r2SCAN meta-GGA gives CaSc3S4 (Cmmm) a worst-axis ρ0λ of 14.2 ×10⁻¹⁶ Ω m².

r2SCAN meta-GGA gives Ta2NbPt (P4_2/mmc) a worst-axis ρ0λ of 14.3 ×10⁻¹⁶ Ω m².

r2SCAN+rVV10 gives La6RhTe2 (P-62m) a worst-axis ρ0λ of 41.8 ×10⁻¹⁶ Ω m² and a charge-current spin polarization Pj of 22 %.

r2SCAN meta-GGA gives Ta2C (P-31m) a worst-axis ρ0λ of 22.2 ×10⁻¹⁶ Ω m².

r2SCAN meta-GGA gives Mg5Pd6Au (Immm) a worst-axis ρ0λ of 19.9 ×10⁻¹⁶ Ω m².

r2SCAN meta-GGA predicts that ScMg5Rh6 (Cmmm) has a worst-axis ρ0λ of 10.6 ×10⁻¹⁶ Ω m².

r2SCAN meta-GGA predicts that La4IrAg3 (P4/mmm) has a worst-axis ρ0λ of 18.4 ×10⁻¹⁶ Ω m².

r2SCAN meta-GGA gives Sc3Pd3Zn2 (P6_3/mcm) a worst-axis ρ0λ of 17.3 ×10⁻¹⁶ Ω m².

r2SCAN meta-GGA predicts that CaBi2NpO8 (Cmmm) has a worst-axis ρ0λ of 201 ×10⁻¹⁶ Ω m² and a charge-current spin polarization Pj of -35 %.

r2SCAN meta-GGA predicts that Y2MnSi2 (C2/m) has a worst-axis ρ0λ of 330 ×10⁻¹⁶ Ω m².

r2SCAN meta-GGA predicts that Fe3Ir (R-3m) has a worst-axis ρ0λ of 13.4 ×10⁻¹⁶ Ω m² and a charge-current spin polarization Pj of 42 %.

r2SCAN+rVV10 predicts that Sr2RhSb2 (C2/m) has a worst-axis ρ0λ of 48.1 ×10⁻¹⁶ Ω m².

r2SCAN meta-GGA predicts that Ba3Pd2In3 (Cmcm) has a worst-axis ρ0λ of 57.6 ×10⁻¹⁶ Ω m².

r2SCAN meta-GGA gives ZrTa2Ga (Cmcm) a worst-axis ρ0λ of 27.1 ×10⁻¹⁶ Ω m².

r2SCAN meta-GGA gives Mg3Au2Zn4 (C2/m) a worst-axis ρ0λ of 12.9 ×10⁻¹⁶ Ω m².

r2SCAN meta-GGA gives PaPuP2 (R-3m) a worst-axis ρ0λ of 30.4 ×10⁻¹⁶ Ω m² and a charge-current spin polarization Pj of -86 %.

r2SCAN meta-GGA predicts that Zr2Ru5B2P (P4/mbm) has a worst-axis ρ0λ of 40.5 ×10⁻¹⁶ Ω m².

r2SCAN meta-GGA gives Sc2HfIr5B2 (P4/mbm) a worst-axis ρ0λ of 272 ×10⁻¹⁶ Ω m².

r2SCAN meta-GGA predicts that BaPdZnIn2 (P4/nmm) has a worst-axis ρ0λ of 40.7 ×10⁻¹⁶ Ω m².

r2SCAN meta-GGA predicts that Sr3Ag4Ge4 (Immm) has a worst-axis ρ0λ of 23.8 ×10⁻¹⁶ Ω m².

r2SCAN meta-GGA predicts that TiMnSi (P-62m) has a worst-axis ρ0λ of 53.4 ×10⁻¹⁶ Ω m² and a charge-current spin polarization Pj of 42 %.

r2SCAN meta-GGA predicts that Pd5In2Al (Pbam) has a worst-axis ρ0λ of 20.4 ×10⁻¹⁶ Ω m².

r2SCAN meta-GGA gives V4CoIr3 (I4/mmm) a worst-axis ρ0λ of 18.2 ×10⁻¹⁶ Ω m².

r2SCAN+rVV10 predicts that IrNb9S20 (P-1) has a worst-axis ρ0λ of 190 ×10⁻¹⁶ Ω m².

r2SCAN meta-GGA gives CaYIr4Ge4 (P4/mmm) a worst-axis ρ0λ of 23.0 ×10⁻¹⁶ Ω m².

r2SCAN meta-GGA predicts that TaPd4Au4 (I4/mmm) has a worst-axis ρ0λ of 20.7 ×10⁻¹⁶ Ω m².

r2SCAN meta-GGA gives BaMg2Ge (P4/nmm) a worst-axis ρ0λ of 285 ×10⁻¹⁶ Ω m².

r2SCAN meta-GGA predicts that Ba3Pt2Ga4 (C2/m) has a worst-axis ρ0λ of 51.1 ×10⁻¹⁶ Ω m².

r2SCAN meta-GGA gives CoRhAl2 (P4/mmm) a worst-axis ρ0λ of 24.5 ×10⁻¹⁶ Ω m².

r2SCAN meta-GGA predicts that YMg4Pd15 (P4/mmm) has a worst-axis ρ0λ of 15.3 ×10⁻¹⁶ Ω m².

r2SCAN meta-GGA predicts that Am7O12 (R-3) has a worst-axis ρ0λ of 143 ×10⁻¹⁶ Ω m² and a charge-current spin polarization Pj of 100 %.

r2SCAN meta-GGA gives AuSnSe2 (R-3m) a worst-axis ρ0λ of 20.4 ×10⁻¹⁶ Ω m².